compound & system & theory & remark & C$_{44}$ [GPa] & C$_{55}$ [GPa] & C$_{66}$ [GPa] \\
\hline
ZrO$_{2}$ (polar orthorhombic, No. 29) doped with Al and V on 3.12% and 3.12% of the cation sites respectively & fully relaxed, one Zr$_{30}$AlVO$_{64}$ special quasirandom structure (SQS), single-domain, x_1 along the long axis and x_3 along P, with P referenced to fluorite & DFT-LDA & not checked against measurements & 75 & 78 & 111 \\
polar orthorhombic (Pca21) ZrO$_{2}$ with Eu on 6.25% of the cation sites and compensating vacancies on 1.56% of the O sites & fully relaxed, one Zr$_{30}$Eu$_{2}$O$_{63}$ special quasirandom structure (SQS), single-domain, x_1 along the long axis and x_3 along P, with P referenced to fluorite & DFT (PBEsol) & not checked against measurements & 70 & 72 & 105 \\
ZrO$_{2}$ (polar orthorhombic, Pca2_1) co-doped with Y on 3.12% and Gd on 3.12% of cation sites, with charge-compensating vacancies on 1.56% of the O sublattice & fully relaxed, one Zr$_{30}$YGdO$_{63}$ special quasirandom structure (SQS), single-domain, x_1 along the long axis and x_3 along P, with P referenced to fluorite & r2SCAN meta-GGA & not checked against measurements & 80 & 72 & 106 \\
polar orthorhombic (Pca21) Hf$_{0.75}$Zr$_{0.25}$O$_{2}$ with Ca on 3.12% of the cation sites and compensating vacancies on 1.56% of the O sites & fully relaxed, one Hf$_{23}$Zr$_{8}$CaO$_{63}$ special quasirandom structure (SQS), single-domain, x_1 along the long axis and x_3 along P, with P referenced to fluorite & r2SCAN meta-GGA & not checked against measurements & 89 & 83 & 120 \\
polar orthorhombic (space group No. 29) HfO$_{2}$ with Mg on 3.12% of cation sites, compensating V_O on 1.56% and uncompensated V_O on 3.12% of O sites & fully relaxed, one Hf$_{31}$MgO$_{61}$ special quasirandom structure (SQS), single-domain, x_1 along the long axis and x_3 along P, with P referenced to fluorite & DFT-LDA & not checked against measurements & 87 & 90 & 128 \\